Computed values

(110) Sn4CdTe5 surface in I4, slab thickness = 13.9 Å | HSE (remark: doubtful) | electron affinity 4.10 eV